[PET-MAD-S 1.6 (machine-learned potential)] Cs₅AgCl₄ [I4/mmm, no. 139] (remark: without LO-TO splitting): highest zone-center phonon frequency = 140 cm-1
[HSE06] SrSn₂ [I4₁/amd, no. 141]: density of states within about 0.2 eV of the Fermi level = 0.371 states/eV per atom
[GGA-PBEsol] GaBiS₂ [P2/c, no. 13], constrained to the AlBiS₂ lattice: density of states within about 0.2 eV of the Fermi level = 0.124 states/eV per atom
[GGA-PBEsol] Cs6Ag3AuI2 [I4mm]: formation energy = -0.5 eV/atom
[r²SCAN-L] Mg₂SnSiN₄ [I4̄2m, no. 121], at 5 GPa: volume = 12 Å³/atom
[r²SCAN] Pb2CGe [Fmm2]: density of states within about 0.2 eV of the Fermi level = 0.323 states/eV per atom, mean Fermi velocity = 7.649 10⁵ m/s
[r²SCAN] CdBe₃S₃Se [Pmm2, no. 25], -1.5% [100] uniaxial strain (remark: without LO-TO splitting): highest zone-center phonon frequency = 621 cm-1
[GGA-PBEsol] TiZn₆Rh [Fm3̄m, no. 225]: phonon-limited resistivity at 300 K = 45 μΩ cm